First-principles data

At the harmonic transition-state theory on rev-vdW-DF2 level, CH3CH2I* → CH3CHI* + H* on Ru(0001) precovered with 9.8 CO/nm² (1.02 nm² of surface per periodic cell) (remark: this method missed its lab check on clean surfaces' barriers; any barrier to entering the layer is left out; further bonds break past the saddle) shows a log10 of the reaction probability per collision from the gas (300 °C, if the layer doesn't block it) of -2.5. At the harmonic transition-state theory on RPBE//rev-vdW-DF2 level, the reaction Ti(N(CH3)2)2Cl2* → Ti(N(CH3)2)2Cl* + Cl* on Si-terminated C54-TiSi2(111) precovered with 3.7 N(CH3)2 per nm² (1.36 nm² of surface per periodic cell) (remark: the saddle has no imaginary mode on a rigid slab; the surface itself rearranges; the layer rearranges into a higher form than its reference, and a lower one may exist; may be too fast, as any rise to the separated fragments isn't counted) shows a log10 of the reaction probability per collision from the gas (300 °C, if the layer doesn't block it) of -44.5. According to harmonic transition-state theory on r2SCAN+rVV10//rev-vdW-DF2, the dissociation of adsorbed SiH3Cl into adsorbed SiH2Cl and H on Mo-covered, Si-terminated tetragonal MoSi2(112) (19.4 Mo nm⁻²) (1.24 nm² of surface per periodic cell) (remark: the same calculation in rev-vdW-DF2 missed its lab check on clean surfaces' barriers; the path may rise further; only an estimate, as no saddle converged) has a log10 of the reaction probability per collision from the gas (300 °C) of 0.0. According to harmonic transition-state theory on rev-vdW-DF2, NH3* → NH2* + H* on EtCp-precovered Ir(211) (1.6 EtCp/nm²) (1.82 nm² of surface per periodic cell) (remark: this method missed its lab check on clean surfaces' barriers; any barrier to entering the layer is left out) has a log10 of the reaction probability per collision from the gas (300 °C, if the layer doesn't block it) of -0.1.